DFT results

formula  space group  case  theory  remark  result
Ti  P63/mmc  free-standing 0.79 nm diameter [0001] nanowire, 13 atoms per repeat, 300 K, current along the wire  RPBE on rescaled r2SCAN geometries  not checked against measurements; partly reconstructed from the ideal cut; a lower magnetic state may have been missed  ballistic conductance Gb with EF shifted by -0.2 eV 3.78 G₀; ballistic conductance Gb with EF shifted by -0.1 eV 2.88 G₀; ballistic conductance Gb with EF shifted by +0.1 eV 3.69 G₀; ballistic conductance Gb with EF shifted by +0.2 eV 2.94 G₀
AuAl2  Fm-3m  free-standing 0.77 nm diameter [110] nanowire, 11 atoms per repeat, as Al7Au4, 300 K, current along the wire  RPBE on rescaled r2SCAN geometries  not checked against measurements  ballistic conductance Gb 4.71 G₀; specific ballistic conductance Gb/A 0.758 ×10¹⁵ S/m²; ratio of ballistic conductance per cross-sectional area to that of the bulk 1.09; fraction of bulk conductivity at the same constant scattering time 1.02
cubic TaN  Fm-3m, No. 225  suspended 0.43 nm diameter [100]-oriented nanowire, 6 atoms per unit cell, composition Ta3N3, T = 300 K, transport along the wire axis  PBEsol on rescaled r2SCAN geometries  not checked against measurements  ballistic conductance Gb 2.45 G₀; specific ballistic conductance Gb/A 1.32 ×10¹⁵ S/m²; ratio of ballistic conductance per cross-sectional area to that of the bulk 0.881; fraction of bulk conductivity at the same constant scattering time 0.476
W2N  I41/amd  free-standing 0.48 nm diameter [001] nanowire, 12 atoms per repeat, as W8N4, 300 K, current along the wire  DFT-r2SCAN  not checked against measurements; magnetic here, unlike the bulk, perhaps spuriously; functionals differ widely on its moments; another spin state competes  ballistic conductance Gb with EF shifted by -0.2 eV 0.742 G₀; ballistic conductance Gb with EF shifted by -0.1 eV 0.286 G₀; ballistic conductance Gb with EF shifted by +0.1 eV 0.842 G₀; ballistic conductance Gb with EF shifted by +0.2 eV 1.70 G₀
cubic Nb3Al  Pm-3n, No. 223  suspended 0.92 nm diameter [110]-oriented nanowire, 28 atoms per unit cell, composition Al7Nb21, T = 300 K, transport along the wire axis  DFT-r2SCAN  not checked against measurements; magnetic here, unlike the bulk, perhaps spuriously; functionals differ widely on its moments  ballistic conductance Gb 1.32 G₀; specific ballistic conductance Gb/A 0.152 ×10¹⁵ S/m²; ratio of ballistic conductance per cross-sectional area to that of the bulk 0.152; fraction of bulk conductivity at the same constant scattering time 0.0810; majority-spin ballistic conductance fraction G_maj/(G_maj + G_min) 54 %
trigonal Pt2Al3  P-3m1, No. 164  suspended 0.76 nm diameter [2-1-10]-oriented nanowire, 12 atoms per unit cell, composition Al7Pt5, T = 300 K, transport along the wire axis  PBEsol on rescaled r2SCAN geometries  not checked against measurements  ballistic conductance Gb 3.30 G₀; specific ballistic conductance Gb/A 0.565 ×10¹⁵ S/m²; ratio of ballistic conductance per cross-sectional area to that of the bulk 1.16; fraction of bulk conductivity at the same constant scattering time 0.623
cubic HfN  Fm-3m, No. 225  suspended 0.76 nm diameter [100]-oriented nanowire, 18 atoms per unit cell, composition Hf9N9, T = 300 K, transport along the wire axis  DFT-r2SCAN  not checked against measurements  ballistic conductance Gb with EF shifted by -0.2 eV 5.04 G₀; ballistic conductance Gb with EF shifted by -0.1 eV 5.67 G₀; ballistic conductance Gb with EF shifted by +0.1 eV 7.59 G₀; ballistic conductance Gb with EF shifted by +0.2 eV 9.55 G₀
hexagonal Al3Ir  P63/mmc, No. 194  suspended 0.43 nm diameter [2-1-10]-oriented nanowire, 4 atoms per unit cell, composition Al3Ir, T = 300 K, transport along the wire axis  PBEsol on rescaled r2SCAN geometries  not checked against measurements; run without spin, though it may be magnetic  ballistic conductance Gb 1.86 G₀; specific ballistic conductance Gb/A 1.01 ×10¹⁵ S/m²; ratio of ballistic conductance per cross-sectional area to that of the bulk 3.75; fraction of bulk conductivity at the same constant scattering time 4.46
trigonal Pd2Al3  P-3m1, No. 164  suspended 0.44 nm diameter [10-10]-oriented nanowire, 7 atoms per unit cell, composition Al4Pd3, T = 300 K, transport along the wire axis  PBEsol + non-self-consistent spin-orbit coupling on rescaled r2SCAN geometries  not checked against measurements; partly reconstructed from the ideal cut; very sensitive to the Fermi level; run without spin, though it may be magnetic  ballistic conductance Gb with EF shifted by -0.2 eV 0.999 G₀; ballistic conductance Gb with EF shifted by -0.1 eV 0.987 G₀; ballistic conductance Gb with EF shifted by +0.1 eV 1.91 G₀; ballistic conductance Gb with EF shifted by +0.2 eV 1.45 G₀
hexagonal NbSi2  P6222, No. 180  suspended 0.59 nm diameter [2-1-10]-oriented nanowire, 9 atoms per unit cell, composition Nb3Si6, T = 300 K, transport along the wire axis  RPBE on rescaled r2SCAN geometries  not checked against measurements; partly reconstructed from the ideal cut; functionals differ widely on its moments  ballistic conductance Gb with EF shifted by -0.2 eV 1.60 G₀; ballistic conductance Gb with EF shifted by -0.1 eV 2.00 G₀; ballistic conductance Gb with EF shifted by +0.1 eV 1.97 G₀; ballistic conductance Gb with EF shifted by +0.2 eV 0.908 G₀
cubic PtAl2  Fm-3m, No. 225  suspended 0.82 nm diameter [100]-oriented nanowire, 18 atoms per unit cell, composition Al12Pt6, T = 300 K, transport along the wire axis  RPBE on rescaled r2SCAN geometries  not checked against measurements  ballistic conductance Gb 3.96 G₀; specific ballistic conductance Gb/A 0.573 ×10¹⁵ S/m²; ratio of ballistic conductance per cross-sectional area to that of the bulk 0.638; fraction of bulk conductivity at the same constant scattering time 0.384
trigonal Ta2N  P-3m1, No. 164  suspended 0.47 nm diameter [2-1-10]-oriented nanowire, 4 atoms per unit cell, composition Ta2N2, T = 300 K, transport along the wire axis  RPBE on rescaled r2SCAN geometries  not checked against measurements; gapped, so only thermal carriers conduct and the value is very unsure  ballistic conductance Gb 0.651 G₀; specific ballistic conductance Gb/A 0.285 ×10¹⁵ S/m²; ratio of ballistic conductance per cross-sectional area to that of the bulk 0.420; fraction of bulk conductivity at the same constant scattering time 0.152; proportion of the ballistic conductance G_bal in the spin channel with the higher transmission 50 %